Calculations on an O atom (bonded to 3 Ga; 3.17 Å from the defect) at interstitial H (charge -1; as H on metal; nearest metals Ga at 1.5 Å, Zn at 2.2 Å, Ga at 2.7 Å, Ga at 3.0 Å and Ga at 3.3 Å) in non-crystalline Ga-Zn oxide of metal composition Ga:Zn = 5:1 with HSE06 on r2SCAN geometries (remark: such values missed their lab check; a learned potential made the glass; usually not the lowest form at this charge; includes a lasting rearrangement of the glass) yield a ¹⁷O C_Q of 4.30 MHz.

With r2SCAN on HSE06 geometries, we obtain for the ($\mathrm{S_{Si}}$ + $\mathrm{Pt_{Si}}$) complex in diamond cubic silicon (Fd$\bar{3}$m) (charge +1, spin 1/2, about C1 symmetry, nucleus: Pt with 3 Si at 2.33 to 2.35 Å and 1 S at 2.45 Å, part of the defect and with the most spin) (remark: transition-metal guests' couplings missed their lab check; much of the isotropic part may be the PAW potential's error; the orbital term is left out, and may be large; in a test radical the isotropic part was over 25% off the all-electron value) an isotropic hyperfine interaction a$_{iso}$ with platinum-195 of -401 MHz.

Calculations on Mo on In's site in bixbyite In2O3 (Ia-3) (charge +2, spin 1/2, on the In site with 6 O at a mean 2.19 Å, about C2 symmetry) with HSE06 yield a spin population summed over all In atoms of 0.03 electrons, a spin population summed over all Mo atoms of 0.81 electrons and a spin population summed over all O atoms of 0.15 electrons.

Calculations on the (311) surface of MgAl2O4 (Fd-3m) (spinel structure, 14.6 Å slab, relaxed in the 1×1 cell, a cut that shares one atomic plane's atoms between the two sides, with O outermost on both sides, on one of the slab's two faces, for the Mg atom 0.49 Å below the outermost atom) with r2SCAN (remark: may depend on the slab's thickness) yield a vertical shift from the bulk lattice site (positive towards the vacuum) of 0.09 Å, a displacement parallel to the surface from the ideal bulk site of 0.06 Å, a net Bader charge of 1.69 e and a shortest Mg-O interatomic distance of 1.928 Å.

Calculations on the cobalt impurity atom on the (111) facet of cubic copper (Fm$\bar{3}$m) (close-packed, square-faceted A steps separated by 12.4 Å terraces on unreconstructed vicinal (557), one Co for every 7.6 Å of step) with PBEsol (remark: the same calculation in r2SCAN+rVV10 missed its lab check) yield a step binding energy (most stable step site vs. most stable terrace site, positive if the step is favored) of 0.06 eV, a change in step formation energy per unit length when Co moves from a terrace site to a step site of -8 meV/Å, a log10 of the step-to-terrace site occupancy ratio (most stable site of each, dilute Boltzmann estimate at 25 °C) of 1.0, a log10 of the step-to-terrace site occupancy ratio (most stable site of each, dilute Boltzmann estimate at 200 °C) of 0.6 and a log10 of the step-to-terrace site occupancy ratio (most stable site of each, dilute Boltzmann estimate at 400 °C) of 0.5.

Calculations on an N atom (in a molecule with no bond to the surface; bonded to 2 C and Zr; one of 3 alike) of intact adsorbed ZrCp(NMe2)3 on amorphous SiO2 with 4.1 Si-CH3 per nm² (coverage 0.69 per nm²) with PBEsol ΔSCF on r2SCAN+rVV10 geometries (remark: not checked against measurements; one small patch, and a learned potential made the glass) yield a ΔBE N 1s vs. isolated ZrCp(NMe2)3 molecule (N bonded to 2 C and Zr, 3-atom average) of -0.79 eV.

With G0W0@ωB97X-D3(BJ)//ωB97X-D3(BJ), we obtain for gaseous Ru(iPrCp) (name: (isopropylcyclopentadienyl)ruthenium) (remark: not checked against measurements) an E$_B$ of occupied level 19 (numbered from the HOMO, degenerate levels grouped) of 15.3 eV, an E$_B$ of occupied level 20 (numbered from the HOMO, degenerate levels grouped) of 16.5 eV, an E$_B$ of occupied level 21 (numbered from the HOMO, degenerate levels grouped) of 17.3 eV, an E$_B$ of occupied level 22 (numbered from the HOMO, degenerate levels grouped) of 17.7 eV, an E$_B$ of occupied level 23 (numbered from the HOMO, degenerate levels grouped) of 19.4 eV and an E$_B$ of occupied level 24 (numbered from the HOMO, degenerate levels grouped) of 22.1 eV.

With RPBE-D3//r2SCAN+rVV10, we obtain for CHF3 adsorbed on bare GaN(10-10) (coverage 1.01 per nm², intact) (remark: not checked against measurements) an E$_{slab}$+ads − E$_{slab}$ − E$_{ads}$,free of -0.33 eV.

Calculations on the recoil ejection of ZnBr from the surface of reconstructed a-InGaZnO$_4$ surface with OH, where Br has displaced OH at 6.9 per square nanometre (kick along the outward normal to the group ZnBr as a whole with ligands that it shared with its neighbours, which has 2 Zn-O, 1 Zn-Br, 1 Br-In and 1 Br-Zn bonds to the surface and whose Zn lies 1.66 Å below the highest atom, 1.16 nm² cell at 0 K, one trajectory after a recoil of 4.775 eV, the departing fragment being the kicked atoms with any ligands that hung on them, less any that have broken away) with r2SCAN molecular dynamics (remark: may be off, as the trajectory didn't conserve energy well; a learned potential made the glass) yield an E$_{kin}$,n of the outgoing fragment at 23.04 fs of 3.92 eV, an E$_{kin}$,n of the outgoing fragment at 44.04 fs of 2.88 eV, an E$_{kin}$,n of the outgoing fragment at 74.04 fs of 2.06 eV, an E$_{kin}$,n of the outgoing fragment at 104.04 fs of 1.64 eV, an E$_{kin}$,n of the outgoing fragment at 140.04 fs of 1.35 eV and an E$_{kin}$,n of the outgoing fragment at 179.04 fs of 1.38 eV.

Calculations on CH$_2$CCH$_2$ adsorbed on Al/Cu-terminated η2-CuAl(001) (axes b < c < a) with rev-vdW-DF2 yield a nearest surface Al distance from adsorbate C of 2.04 Å, an intramolecular C–H bond length of the adsorbed species of 1.10 Å and a C–C bond distance in the adsorbate of 1.42 Å.

With HSE06 ΔSCF on r2SCAN geometries, we obtain for the ($\mathrm{Ta_{Hf}}$ + $\mathrm{Sc_{Hf}}$) complex in monoclinic hafnium oxide (charge 0, atom: O with 1 Ta at 1.93 Å, 1 Hf at 2.08 Å and 1 Sc at 2.23 Å, 1.9 Å from the defect) (remark: such values missed their lab check) an O 1s XPS chemical shift vs. the equivalent site in the defect-free crystal of 0.16 eV and an O 1s core-level binding energy shift relative to the average over O sites in the perfect crystal of -0.10 eV.

Calculations on the intermediate in the aqueous oxidation of the Si-Si bond of SiH(OSiH3)2-SiH3 (a cluster model of silicon's native oxide) by H2O2 with NH3 (3 further explicit waters, etchant at 1 mol/L, its parts already together, multistep oxidation; at this point: adduct) with B3LYP-D4/C-PCM yield a Si–Si_LG distance (LG: leaving group) of 2.368 Å.

With r2SCAN+rVV10, we obtain for the band of the rock of CH3 bonded to N (the lower in wavenumber of 2 such; one mode per cell) at the reacting site after the step NMe2* → MeN=CH2* + H* (earlier: NMe2 is adsorbed alone) on bare Ru(0001) (1.0 nm² cell) (remark: the product may have lower forms) a relative weight of the specified vibration in the band of 76 %.

With rev-vdW-DF2 with HSE06 band edges, we obtain for $\mathrm{Be_{In}}$ in tetragonal InAlP$_2$ (P$\bar{4}$m2) (using elemental reference phases for the atomic chemical potentials) (remark: not checked against measurements) an energy of defect formation with the Fermi level at the gap centre of -0.21 eV and a lowest-formation-energy charge state at midgap of -1 e.

With r2SCAN, we obtain for an O atom (bonded to 3 Ga at 1.82 to 2.00 Å) in amorphous Ga2O3 (defect-free, quenched sample 5) (remark: such values missed their lab check; a learned potential made the glass) a ¹⁷O C_Q of 5.98 MHz and an electric-field-gradient (EFG) asymmetry η of 0.60.

Calculations on a bilayer of GaSe-type GaInSe2 (Se-Ga-In-Se from the bottom) on ZrSe2 sliding from AbC AccA to AbC BaaB stacking (sites lettered from the bottom, anions in capitals, strained to a common lattice) with rev-vdW-DF2 (remark: not checked against measurements; sensitive to the choice of valence shells) yield an interlayer binding energy (in AbC AccA stacking) of 17.58 meV/Å², an energy barrier to sliding out of AbC AccA stacking of 22.83 meV per unit cell, an area-normalised sliding barrier out of AbC AccA stacking of 1.794 meV Å⁻², an E$_{barrier}$ for interlayer sliding out of AbC BaaB stacking of 7.89 meV per unit cell and a max. interlayer shear stress leaving AbC AccA stacking of 350 MPa.

Calculations on cleavage of Si(C(CH$_3$)$_3$)(OH)$_2$-OSiH$_3$ at its Si-O bond by the HF$_2$⁻ anion in water, as a cluster model for a low-k film or a silane monolayer (associative pathway, 3 additional explicit waters, etchant concentration 1 mol/L) with ωB97M-V/C-PCM//B3LYP-D4 (remark: this method missed its lab check; the change with temperature is unreliable) yield a log10 of the reaction rate per bond in 1/s from the Eyring equation at 80 °C with 1 M etchant of 0.8.

Calculations on interstitial Au in stibnite Sb2S3 (Pnma) with DD-RSH-CAM yield a distance between Au and its nearest neighbor S in the +3 charge state of 2.31 Å, a distance between Au and its nearest neighbor S in the +1 charge state of 2.29 Å and a distance between Au and its nearest neighbor S in the -1 charge state of 2.56 Å.

Calculations on the ligand transfer F* + MoO2Cl2 → Cl* + MoO2FCl, which hands Cl to a top Zn atom (originally bonded to 4 F and 1 O) on fluorinated wurtzite ZnO(10-10), with 11.9 F per nm² (1.34 nm² cell) with r2SCAN+rVV10 (remark: other bonds change too; the surface is metastable, as it has a lower form) yield a r(Cl–Zn) for the newly formed bond, product of 2.29 Å.

Calculations on the ($\mathrm{Ge_{Al}}$ + $\mathrm{C_{N}}$) complex in wurtzite aluminum nitride (charge -1, spin 1/2, about Cs symmetry, nucleus: C with 1 Ge at 1.91 Å and 3 Al at 1.93 to 1.95 Å, part of the defect, 1.91 Å from the atom with the most spin) with HSE06 (remark: this charge is never the stable one; rough, as it's sensitive to the k-mesh) yield a smallest-magnitude principal component of the carbon-13 HFC tensor of 1.53 MHz, an A(¹³C) principal value (second largest in magnitude) of 1.64 MHz, a ¹³C hyperfine principal value A$_{zz}$ (largest in magnitude) of 3.95 MHz and a core contribution to A$_{iso}$(¹³C) of 0.13 MHz.

Calculations on the oxygen vacancy near the interface between Al$_2$O$_3$ and Ga-terminated GaAs(001) (4.7 Å into the amorphous Al2O3 from interface 2, the lower cation-terminated (001) face of GaAs against Al2O3, at a site bonded to 4 Al) with HSE06 (remark: one site in one model) yield a net spin magnetic moment in charge state +1 of 1 μ_B, a nearest Al–Al spacing across the vacancy for q = +1 of 3.01 Å and a highest Hirshfeld atomic spin density, on Al, q = +1 of 0.22 μ_B.

With optB88-vdW//rev-vdW-DF2, we obtain for Co(CO)$_3$(NO)* ⟶ Co(CO)$_3$* + NO* on Co/Si-terminated CoSi(100) with a N(CH$_3$)$_2$ areal density of 2.6 per nm² (surface cell area 1.17 nm²) (remark: the same calculation in rev-vdW-DF2 missed its lab check on clean surfaces' barriers; the layer rearranges into a higher form than its reference, and a lower one may exist; no saddle, as the path falls straight to the products; the top lies below the separated reactants or products) an E$_{max}$(proposed path) − E(gas-phase reactant) of -2.09 eV.

Calculations on the reaction SiH$_2$I$_2$* → SiHI$_2$* + H* on Si-terminated tetragonal WSi$_2$(112) precovered with 4.0 N(CH$_3$)$_2$ per nm² (surface cell area 1.24 nm²) with RPBE//rev-vdW-DF2 (remark: not checked against measurements) yield a ΔE$_{rxn}$ (species adsorbed separately) of 0.82 eV.

With HSE06 on r2SCAN geometries, we obtain for C-doped AlAs (F-43m, 6.8×10²⁰ cm⁻³, 3.12% of As sites substituted) (neutral dopants in a periodic supercell, undoped r2SCAN lattice parameters, without SOC) (remark: not checked against measurements) a conduction band edge shift ΔE$_c$ on doping (lowest split level) of 0.000 eV, a fraction of conduction-band-edge spectral weight in the lowest of the split levels of 66 %, a change in energy on doping of the second-lowest level arising from the conduction band edge splitting of 0.104 eV and a CB-edge spectral weight in the 2nd-lowest split level of 31 %.